According to r²SCAN, monoclinic Cs2K2Au2O (C2/m, #12) has a mean Bader charge (Cs) of 0.75 e, a mean Bader charge (K) of 0.79 e, a mean Bader charge (Au) of -0.82 e and a mean Bader charge (O) of -1.45 e.
According to r²SCAN, hexagonal Ti3Cr2Si3 (P63/mcm, #193) has a mean Bader charge (Ti) of 1.12 e, a mean Bader charge (Cr) of 0.38 e and a mean Bader charge (Si) of -1.38 e.
At the r2SCAN+rVV10 level, C4H12Cl2FeO4 (P21/c) shows a mean Bader charge (Fe) of 1.47 e, a mean Bader charge (H) of 0.25 e, a mean Bader charge (C) of 0.45 e, a mean Bader charge (O) of -1.19 e and a mean Bader charge (Cl) of -0.73 e.
According to r2SCAN+rVV10, C7H4CuN4O3 (P-1) has a mean Bader charge (Cu) of 1.31 e, a mean Bader charge (C) of 0.74 e, a mean Bader charge (O) of -1.22 e, a mean Bader charge (N) of -1.35 e and a mean Bader charge (H) of 0.64 e.
According to r2SCAN+U, trigonal CsNaNpI6 (P-31c, #163) has a mean Bader charge (Cs) of 0.86 e, a mean Bader charge (Na) of 0.87 e, a mean Bader charge (Np) of 1.97 e and a mean Bader charge (I) of -0.62 e.
At the r²SCAN level, rhombohedral Sc4RhCu2In (R-3m, #166) shows a mean Bader charge (Sc) of 1.49 e, a mean Bader charge (Rh) of -2.27 e, a mean Bader charge (Cu) of -1.19 e and a mean Bader charge (In) of -1.31 e.
At the r²SCAN level, tetragonal MnFe2Rh3 (P4/mmm, #123) shows a mean Bader charge (Mn) of 0.79 e, a mean Bader charge (Fe) of 0.71 e and a mean Bader charge (Rh) of -0.73 e.
According to r2SCAN+rVV10, SrAgTeI (R-3m) has a mean Bader charge (Ag) of 0.17 e, a mean Bader charge (Sr) of 1.50 e, a mean Bader charge (Te) of -0.90 e and a mean Bader charge (I) of -0.77 e.
At the r2SCAN+U level, monoclinic NpO2(SO4) (P21/c, #14) shows a mean Bader charge (Np) of 3.01 e, a mean Bader charge (S) of 4.14 e and a mean Bader charge (O) of -1.19 e.
At the r2SCAN+rVV10 level, monoclinic CsK2CeBr8 (P2/m, #10) shows a mean Bader charge (Cs) of 0.87 e, a mean Bader charge (K) of 0.86 e, a mean Bader charge (Ce) of 2.03 e and a mean Bader charge (Br) of -0.58 e.
At the r2SCAN+rVV10 level, 1T-TiS2 shows a mean Bader charge (Ti) of 1.86 e and a mean Bader charge (S) of -0.93 e.
According to r2SCAN+rVV10, triclinic AgHg2NpO6 (P-1, #2) has a mean Bader charge (Ag) of 0.75 e, a mean Bader charge (Hg) of 1.03 e, a mean Bader charge (Np) of 2.92 e and a mean Bader charge (O) of -0.96 e.